Computed values

gaseous ZrCl(OMe)3, name: chlorotrimethoxozirconium
functional: ωB97X-D3(BJ)
interatomic distance d(Zr-Cl): 2.390 Å
center-to-ligand Zr-O separation: 1.911 Å
Cl–Zr–O interatomic angle: 109 °
bond angle ∠(O–Zr–O): 110 °

MoF6 on the fluorinated (001) surface of monoclinic HfO2 carrying 7.6 bridging F atoms per nm², associative (non-dissociative) adsorption at 0.95 nm⁻²
functional: RPBE-D3//r²SCAN+rVV10
remark: not checked against measurements; partly dissociated, with a bond stretched by over 18%; one of several forms of this termination; the surface is metastable, as it has a lower form; at best metastable, as a reacted form is lower in r2SCAN+rVV10
adsorption energy, defined as E(adsorbate/surface) − E(surface) − E(free adsorbate): -0.46 eV

gas-phase ion-pair formation e⁻ + nPrCOOH → CH3CH2CHC(O)OH⁺ (rearranged) + H⁻ + e⁻, parent molecule: butyric acid
functional: PBE0-D3(BJ)//ωB97X-D3(BJ)
remark: not checked against measurements
reaction threshold energy from thermochemistry at 0 K: 9.87 eV

w-AlN with 6.25% Si and 2.08% compensating vacancies on the cation sublattice, (0001) film, 0% biaxial strain, one Al44Si3N48 SQS, single-domain
functional: r²SCAN+rVV10
remark: this method missed its lab check
d33,f along the film normal: 4.04 pm/V

one Rh atom on free-standing monolayer 1H-MoS2 with a vacancy of one Mo and three of its S neighbours (cut from the upper face)
functional: r²SCAN+rVV10
remark: this method missed its lab check; the top is a crossing of two electronic states
energy of the transition state for crossing the sheet, with the free atom as zero: -6.51 eV
energy at the through-sheet saddle point with respect to bulk rhodium: -0.73 eV
energy relative to an adatom on the pristine sheet at the transition state for passing through: -3.53 eV

breakup of surface-bound SiCl2 into an adsorbed SiCl fragment and one chlorine adatom on the scandium/silicon-terminated (010) face of ScSi (c the shortest axis, b the longest)
functional: optB88-vdW//rev-vdW-DF2
remark: not checked against measurements; the program warned about an electronic state; a bond is so stretched that an adsorbate may be little more than its pieces
reaction energy for separately adsorbed reactants and products: -1.20 eV

uncharged aqueous species [MoO2(OH)2(H2O)], distorted trigonal bipyramidal, singlet
functional: B3LYP-D4/C-PCM with no outer waters
d(O–H) of the most positively charged hydrogen: 0.971 Å
zero-point vibrational energy (ZPVE): 149.5 kJ mol⁻¹
CN_Mo: 5

α-SnO (P4/nmm), Fe on Sn's site, with the pure elements as reservoirs
functional: r²SCAN+rVV10 with HSE06 band edges
remark: an unsure finite-size correction; not checked against measurements
formation energy (EF = Eg/2): 0.74 eV
stable charge state q at midgap EF: 0.00 e

gas-phase reaction Al(tBu)Cl2 → AlHCl2 + Me2C=CH2
functional: r²SCAN-D4//PBE0-D3(BJ)
remark: not checked against measurements
reaction enthalpy change, ΔH_rxn (298 K): 98.2 kJ mol⁻¹

K (Fm-3m)
functional: RPBE + Boltzmann transport with electron-phonon scattering
ρph(295 K): 6.70 μΩ cm
carrier mean free path of the electrons at 295 K, as the ρλ product over the electron-phonon resistivity: 35.4 nm

bare Ir(111), reaction MoO2Cl2 → MoOCl2* + O* (dissociative adsorption), 1.02 nm² cell
functional: rev-vdW-DF2//r²SCAN+rVV10
remark: r2SCAN+rVV10 missed its lab check on barriers; a lower path may exist
ΔE‡ (from the adsorbed state): 0.19 eV
transition state energy with respect to the isolated reactants: -0.82 eV
reverse reaction barrier: 0.21 eV
maximum uphill energy along the reaction pathway, from any state to any later one: 0.19 eV

MgO (Fm-3m), recoiling O atom, bonded to 6 Mg, 184-atom cell at 0 K, kicked along [0.59 -0.85 -1], 46° from pointing at a bonded neighbour, on a line that passes 0.8 Å from the Mg atom 3.5 Å ahead
functional: r²SCAN molecular dynamics
peak kinetic energy of any non-PKA atom (32.6 eV recoil): 10.7 eV
peak kinetic energy of any non-PKA atom (35.7 eV recoil): 12.3 eV

Ni(CH2CCH2)Cp adsorbed on Ni-terminated δ-Ni2Si(100) (axes b < a < c)
functional: rev-vdW-DF2
remark: this method missed its lab check
E_form (ref. Ni(s), CH4(g), H2(g)): 7.26 eV

bare Ru(0001), O atom (in ClMoO2; bonded to Mo, and to Ru of the surface; one of 2 alike) of the adsorbed product of the step MoO2Cl2 → MoO2Cl* + Cl*, coverage 0.99 per nm²
functional: r²SCAN+rVV10
remark: the product may have lower forms
internuclear distance of the oxygen-molybdenum bond: 1.78 Å
O–Ru bond length to the surface: 2.06 Å
Δz above the uppermost heavy atom of the adsorbate-free surface: 2.1 Å

splitting of chemisorbed CCN into adsorbed C2 and a nitrogen adatom on Si-terminated NiSi2(111)
functional: optB88-vdW//rev-vdW-DF2
remark: the same calculation in rev-vdW-DF2 missed its lab check; the surface itself rearranges; a much lower path may exist
Ea from the adsorbed reactant: 1.99 eV

4H-silicon carbide, B_C-N_C associate, 4H polytype, charge +1, spin 1/2, on the hexagonal site of C and the quasi-cubic site of C, about C1 symmetry, nucleus: Si with 3 C at 1.87 to 1.90 Å and 1 B at 2.00 Å, 2.0 Å from the atom with the most spin
functional: PBEsol on HSE06 geometries
remark: the isotropic part lacks core polarization
isotropic part of the ²⁹Si hyperfine tensor: -24.7 MHz
anisotropic HF interaction constant b for ²⁹Si (defined by A∥ = a + 2b): -14.6 MHz

beta-Si3N4 (P63/m), B on Si's site next to interstitial H, charge -1, spin 1/2, about C1 symmetry, nucleus: B with 4 N at 1.60 to 1.62 Å, part of the defect, 2.94 Å from the atom with the most spin
functional: r²SCAN on HSE06 geometries
remark: this charge is never the stable one
nuclear quadrupole coupling constant of ¹¹B: -0.30 MHz
Voronoi spin population of the atom: 0.000 electrons

zinc-blende SiGe (F-43m), Hg on Si's site, an ordered alloy, net spin 1 μB at charge -1 and 0 μB at charge -2
functional: DFT-HSE06
remark: such energies were too low in their lab check
vertical transition energy for radiative electron capture, initial charge state -1: 0.33 eV
vertical optical transition energy for electron ionization at q = -2: 0.57 eV
vertical luminescence energy for valence-band hole capture, initial defect charge -2: 0.52 eV
E_abs for hole photoemission to the valence band from q = -1 (vertical): 0.76 eV

initially clean, siloxane-terminated α-quartz SiO2(0001) with 7.0 O/nm² replaced by Cl (2 Cl per O), 1.44 nm² surface cell
functional: r²SCAN+rVV10
remark: a rebuilt layer, which a real surface needn't reach; from a provisional projection
average ICOHP of the intact Si–O back bonds before surface modification (lifted surface Si bonded to 2 added Cl): -9.07 eV
ICOHP_avg of retained Si–O back bonds following the modification step (lifted surface Si coordinated by 2 introduced Cl): -8.61 eV

a-InGaZnO (In:Ga:Zn = 1:3:6), Zn atom (bonded to 4 O; 3.99 Å from the defect) at interstitial H (charge +1; as a hydroxyl; nearest metals Ga at 2.3 Å, Zn at 2.5 Å, In at 2.6 Å, In at 2.9 Å and Ga at 2.9 Å)
functional: LAK on r²SCAN geometries
remark: such values missed their lab check; a learned potential made the glass
zinc-67 quadrupolar coupling C_Q: 21.0 MHz

FE o-phase HfO2 (Pca2_1) containing clusters of adjacent substitutional Al atoms (12.5% of cations) and compensating O vacancies (3.12% of O sites), unstressed, Hf28Al4O62 simulation cell, polarization switching of 32 f.u. along the lowest unconstrained path identified
functional: DFT (LDA)
remark: not checked against measurements
ferroelectric switching barrier: 49.6 meV per formula unit

a-InGaZnO (In:Ga:Zn = 1:1:2), Ga atom (neighbours O at 1.81, 1.85, 1.88 and 1.94 Å; nearest metal Zn at 2.82 Å; 2.52 Å from the defect) at interstitial H (charge 0; as H on metal; nearest metals Zn at 1.8 Å, Zn at 1.8 Å, Ga at 2.5 Å, Zn at 2.9 Å and Zn at 3.0 Å)
functional: DFT-r2SCAN
remark: a learned potential made the glass; the structure isn't a minimum in HSE06; this form is never the stable one in HSE06
integrated s spin density within the atom's PAW sphere: -0.002 electrons
p-electron spin moment of the atom within its PAW sphere: -0.004 electrons
nd↑ − nd↓ in the atom's PAW sphere: -0.001 electrons

OSG network (SiCOH) of composition Si27C18O45H54 with 1.5 silicon atoms per CH3 group, reaction Si-CH3 + HCl → Si-Cl + CH4 of one molecule with one Si-CH3 bond, one bond selected for low ETS, r = 1.83 Å, θ(Si–C–X) = 111°/111°/111°, nearest neighbors of attacked Si: 3 O and 1 C, of leaving C: 3 H and 1 Si
functional: PBE0-D3(BJ) on r²SCAN+rVV10 geometries
remark: the glass is a bond-switching model
calculated zone-center band gap of the bare supercell before adding the molecule: 7.88 eV
calculated band gap Eg of the simulation cell (Γ point, pre-reactive complex): 7.92 eV
calculated Γ-point band gap of the cell at the transition state: 6.71 eV
calculated Γ-point band gap of the product supercell: 7.99 eV

C2H5(ads) → CH3(ads) + CH2(ads) on Al3Ti(110) with Al termination
functional: rev-vdW-DF2
remark: this method missed its lab check
Ea from the adsorbed reactant: 1.63 eV